DFT results

r2SCAN+rVV10 gives Hg3CdTe4 (space group P-43m) an elastic shear modulus of 13 GPa and a Young's modulus of 36 GPa.
r2SCAN predicts that Cu3Zn (space group P-6m2) has an elastic shear modulus of 42 GPa and a Young's modulus of 115 GPa.
r2SCAN+rVV10 predicts that La3Sb2Te (space group Immm) has an elastic shear modulus of 33 GPa and a Young's modulus of 83 GPa.
r2SCAN+D4 gives AsF5 (space group P6_3/mmc) an elastic shear modulus of 5 GPa and a Young's modulus of 14 GPa.
r2SCAN predicts that YNi3Si2 (space group C2/m) has an elastic shear modulus of 83 GPa and a Young's modulus of 212 GPa.
r2SCAN predicts that Pd5SnTe2 (space group I4/mmm) has an elastic shear modulus of 28 GPa and a Young's modulus of 67 GPa.
r2SCAN predicts that BiScSe (space group Pnma) has an elastic shear modulus of 20 GPa and a Young's modulus of 51 GPa.
r2SCAN+U predicts that GaVO3 (space group R-3) has an elastic shear modulus of 89 GPa and a Young's modulus of 237 GPa.